Calculated properties

Task: estimate the hybrid DFT (HSE06) result for Co3S4 (Fd-3m).
Answer: computed lowest direct bandgap 2.10 eV

Task: estimate the hybrid DFT (HSE06) result for Ba3CaOs2O9 (P-3m1).
Answer: computed lowest direct bandgap 2.50 eV

Q: What does hybrid DFT (HSE06) give for rubidium gold sulfide (RbAuS) (Cmcm, orthorhombic)?
A: The computed lowest direct bandgap is 3.15 eV, the computed band-gap energy (incl. SOC) is 2.73 eV and the computed minimum direct band gap with spin-orbit coupling is 3.00 eV.

Q: What does hybrid DFT (HSE06) give for Y2NiRhO6 (P21/c)?
A: The computed lowest direct bandgap is 1.42 eV.

Q: What does hybrid DFT (HSE06) give for rubidium indium selenide (RbInSe2) (C2/c, monoclinic)?
A: The computed lowest direct bandgap is 2.60 eV, the computed band-gap energy (incl. SOC) is 2.47 eV and the computed minimum direct band gap with spin-orbit coupling is 2.47 eV.

Q: What does hybrid DFT (HSE06) give for CaHgSiO4·H2O (Cc)?
A: The computed lowest direct bandgap is 3.97 eV, the computed band-gap energy (incl. SOC) is 3.79 eV and the computed minimum direct band gap with spin-orbit coupling is 3.97 eV.

Task: estimate the hybrid DFT (HSE06) result for calcium ruthenium oxide (Ca4Ru2O9) (P21/c, monoclinic).
Answer: computed lowest direct bandgap 2.59 eV

Task: estimate the hybrid DFT (HSE06) result for magnesium americium vanadium oxide (MgAm2VO6) (C2/m, monoclinic).
Answer: computed lowest direct bandgap 2.48 eV

Task: estimate the hybrid DFT (HSE06) result for rubidium actinium plutonium oxide (Rb2AcPuO6) (Fm-3m, cubic).
Answer: computed lowest direct bandgap 3.20 eV

Task: estimate the hybrid DFT (HSE06) result for thallium manganese bromide (TlMnBr6) (C2/m, monoclinic).
Answer: computed lowest direct bandgap 1.26 eV and computed band-gap energy (incl. SOC) 1.06 eV

Q: What does r²SCAN+rVV10 give for barium gold fluoride (BaAu2F12) (P1, triclinic)?
A: The computed lowest direct bandgap is 2.44 eV and the computed band-gap energy (incl. SOC) is 2.41 eV.

Task: estimate the DFT (r2SCAN) result for barium magnesium zinc sulfide (BaMgZnS3) (Cmcm, orthorhombic).
Answer: computed lowest direct bandgap 2.84 eV

Task: estimate the hybrid DFT (HSE06) result for Cu3O2(BO3) (P21/c, monoclinic).
Answer: computed lowest direct bandgap 1.14 eV

Q: What does hybrid DFT (HSE06) give for Rb3VCl6 (C2/c)?
A: The computed lowest direct bandgap is 3.05 eV.

Task: estimate the hybrid DFT (HSE06) result for sodium rhenium oxide (Na5ReO6) (C2/m, monoclinic).
Answer: computed lowest direct bandgap 3.74 eV, computed band-gap energy (incl. SOC) 3.65 eV and computed minimum direct band gap with spin-orbit coupling 3.65 eV

Q: What does hybrid DFT (HSE06) give for C20H34N4O18U2 (P-1)?
A: The computed lowest direct bandgap is 3.05 eV, the computed band-gap energy (incl. SOC) is 2.85 eV and the computed minimum direct band gap with spin-orbit coupling is 2.85 eV.